{"compound": "BF5Na", "space_group": "P-1", "method": "r2SCAN", "density ρ [g/cm^3]": 2.09, "energy relative to the most stable decomposition products [meV per atom]": 26, "cohesion energy [eV per atom]": 4.37}
{"compound": "Pd7RhSe", "space_group": "Amm2", "method": "PBE", "density ρ [g/cm^3]": 10.77, "energy relative to the most stable decomposition products [meV per atom]": 52, "cohesion energy [eV per atom]": 3.85, "density of states at the Fermi level [per eV per atom]": 1.41}
{"compound": "Cs2AgNiF6", "space_group": "P4/mmm", "method": "r2SCAN+U", "density ρ [g/cm^3]": 5.61, "energy relative to the most stable decomposition products [meV per atom]": 30}
{"compound": "LaAuO2", "space_group": "R-3m", "method": "r2SCAN", "density ρ [g/cm^3]": 7.87, "energy relative to the most stable decomposition products [meV per atom]": 62, "cohesion energy [eV per atom]": 5.63}
{"compound": "GeMo3Si5", "space_group": "I4mm", "method": "r2SCAN", "density ρ [g/cm^3]": 6.78, "energy relative to the most stable decomposition products [meV per atom]": 20, "cohesion energy [eV per atom]": 5.30, "density of states at the Fermi level [per eV per atom]": 0.07}
{"compound": "Be3K2O3S", "space_group": "P321", "method": "r2SCAN+rVV10", "density ρ [g/cm^3]": 1.84, "cohesion energy [eV per atom]": 5.03}
{"compound": "HNaO2V2", "space_group": "P-3m1", "method": "r2SCAN", "density ρ [g/cm^3]": 4.98, "cohesion energy [eV per atom]": 4.76, "density of states at the Fermi level [per eV per atom]": 0.155}
{"compound": "BrH6PSi", "space_group": "Cm", "method": "r2SCAN+D4", "density ρ [g/cm^3]": 1.78, "energy relative to the most stable decomposition products [meV per atom]": 11}
{"compound": "INa6OSb", "space_group": "F-43m", "method": "r2SCAN+rVV10", "density ρ [g/cm^3]": 2.99, "energy relative to the most stable decomposition products [meV per atom]": 70, "cohesion energy [eV per atom]": 2.53}
{"compound": "BBiO3", "space_group": "Cc", "method": "r2SCAN", "density ρ [g/cm^3]": 6.92, "cohesion energy [eV per atom]": 5.38}
{"compound": "Bi2Mn2Te5", "space_group": "P-3m1", "method": "r2SCAN", "density ρ [g/cm^3]": 6.88, "energy relative to the most stable decomposition products [meV per atom]": 37, "cohesion energy [eV per atom]": 2.86}
{"compound": "Hg3Se2Te2Tl2", "space_group": "C2/c", "method": "r2SCAN", "density ρ [g/cm^3]": 8.19, "energy relative to the most stable decomposition products [meV per atom]": 1, "cohesion energy [eV per atom]": 1.99}
{"compound": "AgLi2Lu", "space_group": "F-43m", "method": "r2SCAN", "density ρ [g/cm^3]": 6.18, "energy relative to the most stable decomposition products [meV per atom]": 149, "cohesion energy [eV per atom]": 2.59, "density of states at the Fermi level [per eV per atom]": 0.94}
{"compound": "H3PS", "space_group": "P2_1/c", "method": "r2SCAN+D4", "density ρ [g/cm^3]": 1.50}
{"compound": "Sr2OsO5", "space_group": "C2/c", "method": "r2SCAN", "density ρ [g/cm^3]": 6.64, "energy relative to the most stable decomposition products [meV per atom]": 148, "cohesion energy [eV per atom]": 5.36}
{"compound": "Lu2Se3", "space_group": "C2/m", "method": "optB86b-vdW", "density ρ [g/cm^3]": 7.37}
{"compound": "CeTa4B5", "space_group": "Cmcm", "method": "PBE", "density ρ [g/cm^3]": 11.83, "energy relative to the most stable decomposition products [meV per atom]": 16, "cohesion energy [eV per atom]": 7.54, "density of states at the Fermi level [per eV per atom]": 0.47}
{"compound": "CoO2Pt", "space_group": "R-3m", "method": "r2SCAN", "density ρ [g/cm^3]": 11.61, "energy relative to the most stable decomposition products [meV per atom]": -113, "cohesion energy [eV per atom]": 5.10, "density of states at the Fermi level [per eV per atom]": 0.10}
{"compound": "M'-type O4TaY", "method": "PBE", "density ρ [g/cm^3]": 7.34, "energy relative to the most stable decomposition products [meV per atom]": -56, "cohesion energy [eV per atom]": 7.40, "measured": "O4TaY (M' monoclinic, P2/c): density 7.55 g/cm³ (lightly doped phosphor)"}
{"compound": "Co2Cs3Fe3O10", "space_group": "C2", "method": "r2SCAN+U", "density ρ [g/cm^3]": 3.96}
{"compound": "RhSnTh", "space_group": "Pnma", "method": "r2SCAN", "density ρ [g/cm^3]": 11.01, "energy relative to the most stable decomposition products [meV per atom]": 95, "cohesion energy [eV per atom]": 5.76, "density of states at the Fermi level [per eV per atom]": 0.85}
{"compound": "NiSnTe", "space_group": "Pmn21", "method": "r2SCAN", "density ρ [g/cm^3]": 7.81, "energy relative to the most stable decomposition products [meV per atom]": 9, "cohesion energy [eV per atom]": 3.64, "density of states at the Fermi level [per eV per atom]": 0.39}
{"compound": "Cl4Cu", "space_group": "P2_1/c", "method": "r2SCAN", "density ρ [g/cm^3]": 2.73, "energy relative to the most stable decomposition products [meV per atom]": 42, "cohesion energy [eV per atom]": 2.27}
{"compound": "FeGeHf", "space_group": "Pnma", "method": "r2SCAN", "density ρ [g/cm^3]": 10.82, "energy relative to the most stable decomposition products [meV per atom]": -78, "cohesion energy [eV per atom]": 5.53, "density of states at the Fermi level [per eV per atom]": 0.27}
{"compound": "ε-MoO3", "method": "r2SCAN+rVV10", "density ρ [g/cm^3]": 4.84, "energy relative to the most stable decomposition products [meV per atom]": 24, "cohesion energy [eV per atom]": 5.71, "measured": "MoO3 (Pnma): density 4.7 g/cm³ (given as relative density); MoO3 (orthorhombic, Pnma): cohesive energy 2136 kJ/mol, or 5.535 eV per atom (atomization energy at 0 K)"}
{"compound": "FMnO", "space_group": "P2_1/c", "method": "r2SCAN+rVV10", "density ρ [g/cm^3]": 4.47, "energy relative to the most stable decomposition products [meV per atom]": 44, "cohesion energy [eV per atom]": 4.85}
{"compound": "F4NaNi", "space_group": "Cmc2_1", "method": "r2SCAN", "density ρ [g/cm^3]": 3.63, "energy relative to the most stable decomposition products [meV per atom]": 35, "cohesion energy [eV per atom]": 3.87, "density of states at the Fermi level [per eV per atom]": 0.15}
{"compound": "EuLiSb", "space_group": "P-6m2", "method": "r2SCAN", "density ρ [g/cm^3]": 5.73, "energy relative to the most stable decomposition products [meV per atom]": 113, "cohesion energy [eV per atom]": 3.10, "density of states at the Fermi level [per eV per atom]": 0.48}
{"compound": "Ca2S3Th", "space_group": "P-3m1", "method": "r2SCAN+rVV10", "density ρ [g/cm^3]": 4.96, "energy relative to the most stable decomposition products [meV per atom]": 69, "cohesion energy [eV per atom]": 5.61, "density of states at the Fermi level [per eV per atom]": 0.35}
{"compound": "B2CPrRh6", "space_group": "I4/mmm", "method": "r2SCAN+rVV10", "density ρ [g/cm^3]": 10.00, "density of states at the Fermi level [per eV per atom]": 0.945}
{"compound": "Co2SiW", "space_group": "Cm", "method": "r2SCAN", "density ρ [g/cm^3]": 11.72, "cohesion energy [eV per atom]": 5.71, "density of states at the Fermi level [per eV per atom]": 0.61}
{"compound": "Mn2N2Sr", "space_group": "I4/mmm", "method": "r2SCAN", "density ρ [g/cm^3]": 5.57, "cohesion energy [eV per atom]": 4.21}